DFT results

Hf0.5Zr0.5O2:(Al,Ta) in the polar Pca2₁ phase, on 12.5% and 12.5% of cation sites respectively, fully relaxed, one Hf12Zr12Al4Ta4O64 special quasirandom structure (SQS), single-domain, x_1 along the long axis and x_3 along P, with P referenced to fluorite | r²SCAN+rVV10 (remark: not checked against measurements; uncertain, as one strain is very soft) | piezoelectric charge coefficient (d31): -14.8 pm/V | piezoelectric charge coefficient (d32): -1.0 pm/V | piezoelectric charge coefficient (d15): -11.1 pm/V | piezoelectric charge coefficient (d24): 4.6 pm/V
hydroxylated monoclinic ZrO2(-111), with 4.5 bridging OH per nm², reaction O-H* + HfCl4 → O-HfCl3* + HCl at a full inhibitor layer of bis(dimethylamino)dimethylsilane (bound by SiMe2(NMe2)2 + H* → SiC4H12N* + C2H7N; 2.3 per nm²), less one molecule per cell,, 1.33 nm² cell, gas at 10 Pa | transition-state theory on r²SCAN+rVV10 (remark: not checked against measurements; with estimated vibrations) | log10(r_net / s⁻¹) per site at 150 °C, competing reactions neglected: -0.4 | log10(r_net / s⁻¹) per site at 250 °C, competing reactions neglected: 2.2 | log10(r_net / s⁻¹) per site at 350 °C, competing reactions neglected: 3.7
bare ruthenium(0001), tetrakis(tert-butoxo)hafnium adsorbed on a full inhibitor layer of butanethiol (bound by BuSH → C4H9S* + ½ H2; 5.7 per nm²), 1.57 nm² of surface per supercell | transition-state theory on r²SCAN+rVV10 (remark: not checked against measurements; with estimated vibrations) | log10(k_des/s⁻¹) for molecular desorption at 150 °C: 12.8
elementary step Ru(C2H4)Cl3* + * → RuCl3* + C2H4* on Al-terminated RuAl(100) | harmonic transition-state theory on optB88-vdW//rev-vdW-DF2 (remark: the same calculation in rev-vdW-DF2 missed its lab check on barriers; a bond is so stretched that an adsorbate may be little more than its pieces) | log10 of the reverse rate constant in s⁻¹ at 300 °C, per site at unit coverages: 7.7
Me2AlCl on bare AlN(10-10), not dissociated, surface concentration 1.08E14 cm-2 | RPA@PBEsol//r²SCAN+rVV10 (remark: not checked against measurements; counts from the monomer, though the vapour can be largely dimers; at best metastable, as a reacted form is lower in r2SCAN+rVV10) | adsorption energy E_ads (negative = exothermic): -3.06 eV
the gas-phase dissociative ionization e⁻ + TiCl4(AsH3) → TiCl3(AsH3)⁺ + Cl + 2 e⁻ | B2GP-PLYP-D3(BJ)//ωB97X-D3(BJ) (remark: not checked against measurements) | minimum energy thermochemically required for the reaction at 0 K: 10.74 eV
clean (100) surface of NiO, etch step CHF3(g) → CHF2 (near the surface, with no covalent bond to it) + F (on 1 Ni) (CHF3 breaking its C-F bond), periodic surface cell, 1.38 nm² in area | r²SCAN+rVV10 (remark: its electronic state is in doubt; no Hubbard U) | Bader charge on the reacting Ni atom in the transition state: 1.35 e | Bader charge on the reacting O atom in the transition state: -1.23 e | Bader charge on the reacting C atom in the transition state: 1.37 e | Bader charge on the reacting F atom in the transition state: -0.73 e
bare (11-20) face of GaN, reaction SiH2Cl2(g) → SiH2Cl* + Cl* (dissociative adsorption; SiH2Cl goes to the N atom and Cl to the Ga atom) at two bonded surface atoms (bare Ga and bare N), simulation box cross-sectional area: 1.14 nm2 | r²SCAN+rVV10 | new Si-N bond length in the product: 1.71 angstrom | new Cl-Ga bond length in the product: 2.18 angstrom
cristobalite-like germanium diselenide (No. 122), interstitial Cl atom (Cl_i) | hybrid DFT (HSE06) (remark: a lower state may be missing; the host's gap may be too narrow; this method missed its lab check) | (1+/1-) transition level above the valence band: 1.47 eV | (1+/1-) transition level below the conduction band: 1.01 eV
bare copper(111), phenol adsorbed, 0.88 nm² of surface per supercell | transition-state theory on rev-vdW-DF2//r²SCAN+rVV10 (remark: this method missed its lab check on desorption) | Arrhenius E_des for intact molecular desorption at 250 °C: 0.57 eV | log10(k_des/s⁻¹) for molecular desorption at 150 °C: 9.6 | log10(k_des/s⁻¹) for molecular desorption at 250 °C: 10.9 | log10(k_des/s⁻¹) for molecular desorption at 350 °C: 11.8 | log10(k_des/s⁻¹) for molecular desorption at 450 °C: 12.4
F-decorated O vacancy near the interface of amorphous HfO2 on amorphous In3GaZn2O8, in the amorphous In3GaZn2O8, 1.2 Å away from interface 1 | HISS (remark: one site in one model; the defect moves or rebonds away from this site; a lower structure may be missing; not checked against measurements) | DFT reaction energy of passivation against F2 molecules, EF at mid-gap in amorphous In3GaZn2O8 (negative values exothermic): -3.20 eV | energy change on passivation from HF, evolving 1/2 H2, with the Fermi level at midgap of amorphous In3GaZn2O8 (exothermic < 0): -0.16 eV
MoCp(CO)2 adsorbed on Mo(321) | rev-vdW-DF2 (remark: this method missed its lab check) | formation energy taking Mo(s), CH4(g), H2O(g) and H2(g) as the reference states: 4.69 eV